Calculated properties

With HSE06, we obtain for N substituting for C close to the interface between SiO2 and 4H-SiC(11-20) (interface 1, depth 2.4 Å on the 4H-SiC side) (remark: one site in one model; this method missed its lab check) a +1/0 trap level above the valence band edge of 4H-SiC of 1.74 eV and a 0/-1 trap level above the valence band edge of 4H-SiC of 1.98 eV.